{"compound": "interstitial H in the near-interface region of the Al₂SiO₅/GaN(0001) system", "system": "amorphous Al₂SiO₅ side of interface 2, 2.8 Å in, GaN N face (0001̄), bonds to 1 O when q = +1, to 1 Al when q = -1", "method": "r2SCAN", "remark": "one site in one model; one charge is only metastable; not converged with the cell's size; its depth differs with its charge; the same calculation in HSE06 missed its lab check", "(+1/-1) charge transition level above the VBM of GaN [eV]": 2.54}
{"compound": "missing N atom near the interface of a SiO₂ film on GaN(11̄00)", "system": "1.7 Å from interface 1 on the GaN side, site with 4 Ga neighbors", "method": "HISS", "remark": "one site in one model; one charge is only metastable; includes a wider rearrangement of the stack; the same calculation in HSE06 missed its lab check", "(-1/-2) charge transition level above the VBM of GaN [eV]": 4.85}
{"compound": "Ga vacancy near the interface of coherently strained Al₀.₅Ga₀.₅N on GaN(0001)", "system": "depth 4.1 Å in Al₀.₅Ga₀.₅N from interface 1, GaN Ga-face (0001) contacting Al₀.₅Ga₀.₅N, bonded to 4 N", "method": "HISS", "remark": "one site in one model; the defect moves or rebonds away from this site; the same calculation in HSE06 missed its lab check", "(+3/0) charge transition level above the VBM of GaN [eV]": 0.96}
{"compound": "missing N atom near the interface of a Si₃N₄ film on GaN(11̄00)", "system": "distance to interface 2 = 5.2 Å, in a-Si₃N₄, Si coordination number 3", "method": "HSE06", "remark": "one site in one model; one charge is only metastable; this method missed its lab check", "(+1/0) charge transition level above the VBM of GaN [eV]": 3.91, "distance below the GaN CBM of the Fermi level at which charge states +1 and 0 have equal formation energy [eV]": -0.70, "(+1/0) charge transition level above the VBM of amorphous Si₃N₄ [eV]": 2.99, "E_c − E(+1/0), amorphous Si₃N₄ [eV]": 1.45, "(+1/-1) charge transition level above the VBM of GaN [eV]": 3.88, "distance below the GaN CBM of the Fermi level at which charge states +1 and -1 have equal formation energy [eV]": -0.67}
{"compound": "interstitial H near the interface of HfO2 on GaN(0001)", "system": "0.1 Å into the GaN from interface 2, the N face, (000-1), of GaN against HfO2, bonded to 1 N at charge +1, bonded to 3 Hf at charge -1", "method": "r2SCAN", "remark": "one site in one model; a metastable level in HSE06; includes a wider rearrangement of the stack; the H stays a proton, with its electrons on the stack's own atoms; not converged with the cell's size; the same calculation in HSE06 missed its lab check", "(0/-1) charge transition level above the VBM of GaN [eV]": 0.63}
{"compound": "an N vacancy with added 2 H near the interface of Al2O3 on GaN(0001)", "system": "6.2 Å into the GaN from interface 2, the N face, (000-1), of GaN against Al2O3", "method": "TASK", "remark": "one site in one model; the same calculation in HSE06 missed its lab check", "(+1/-1) charge transition level above the VBM of GaN [eV]": 2.82}
{"compound": "O on N's site with added H near the interface of pseudomorphic Al0.25Ga0.75N on GaN(0001)", "system": "4.2 Å from the Al₀.₂₅Ga₀.₇₅N/Ga-face GaN(0001) interface (interface 1), on the GaN side", "method": "TASK", "remark": "one site in one model; a metastable level in HSE06; the passivant doesn't stay bonded at the defect; the same calculation in HSE06 missed its lab check", "(+2/+1) charge transition level above the VBM of GaN [eV]": 3.10, "(+1/0) charge transition level above the VBM of GaN [eV]": 0.75}